First-principles data

r2SCAN on HSE06 geometries run on theta-Al2O3 [C2/m], Mg on Al's site next to interstitial H, charge -1, spin 1/2, on the Al site with 6 O at a mean 1.93 Å, about C1 symmetry, nucleus: O with 3 Al at 1.77 to 1.87 Å, 2.26 Å from the atom with the most spin (remark: this charge is never the stable one; in a test radical the isotropic part was over 25% off the all-electron value) finished: isotropic ¹⁷O hyperfine constant A_iso = -35.3 MHz, anisotropic ¹⁷O hyperfine coupling constant b (A∥ = a + 2b) = -5.82 MHz
r²SCAN run on substitutional Tl at the Σ9 (221)[1-10] symmetric tilt grain boundary of fcc Au, uniaxial tensile strain along the GB normal at 0 K with fixed transverse dimensions, one thallium atom per 0.51 nm² of GB, bicrystal of 76 sites, 5.8 Å wide at its narrowest, 13 Å between GBs, strain measured from the undoped bicrystal's length (remark: a rearranged structure's, as it gave way in part first, so it may depend much on the loading steps) finished: distance between the Au–Au neighbours stretched most by the load at the highest stress = 4.64 angstrom, radius of the largest void at peak stress, measured to the nearest nucleus = 2.5 angstrom, maximum lateral displacement between neighbouring atoms at peak stress = 1.4 angstrom
ωB97M-V//r2SCAN+rVV10 run on SnF4 (001) surface, reaction Sn(CH3COO)* + 3 F* → Sn vacancy + SnF3(CH3COO)(g) at a top Sn atom (originally bonded to 6 F), surface area of 1.65 nm² per cell (remark: not checked against measurements) finished: etch product desorption energy = 4.25 eV
one-shot HSE06 on r2SCAN+rVV10 orbitals and geometries run on freestanding (110)-oriented rutile TiO2 (P42/mnm) film 6 cation layers thick, Sr-doped on Ti sites in a 2×1 cell, 1 Sr and 1 O vacancy per 38 Å² cell, bare, dopants in the middle layers (remark: not checked against measurements; the k-mesh can miss a band edge) finished: ionization potential (IP) at the face with the higher vacuum level = 8.48 eV, ionization energy (IE) on the side with the lower vacuum energy = 7.96 eV